Formula  Space group  Method  Remark  Result
Ag2ZnP2O7  P42/mnm  r²SCAN  has imaginary modes  most imaginary phonon frequency -96 cm-1; highest phonon frequency 1209 cm-1
BiCa₃Sb  Pmmn  r²SCAN+rVV10  has imaginary modes  most imaginary phonon frequency -36 cm-1; highest phonon frequency 241 cm-1; highest longitudinal phonon frequency at gamma 241 cm-1
CuMg₃O₄  Pm3̄m  r²SCAN  has imaginary modes  most imaginary phonon frequency -375 cm-1
F₆GeSi  Fmmm  r²SCAN+rVV10  has imaginary modes  most imaginary phonon frequency -125 cm-1; highest phonon frequency 841 cm-1; highest longitudinal phonon frequency at gamma 841 cm-1
GeIn₇O₈Pt  F4̄3m  r²SCAN  has imaginary modes  most imaginary phonon frequency -328 cm-1
InLuO₃  Pnma  r²SCAN  has imaginary modes  most imaginary phonon frequency -35 cm-1; highest phonon frequency 668 cm-1; highest longitudinal phonon frequency at gamma 668 cm-1
As₂Ca₃InN  Immm  r²SCAN  has imaginary modes  most imaginary phonon frequency -38 cm-1
Cr₂H₉Na₃  P3̄m1  r²SCAN  has imaginary modes  most imaginary phonon frequency -119 cm-1; highest phonon frequency 1906 cm-1; highest longitudinal phonon frequency at gamma 1905 cm-1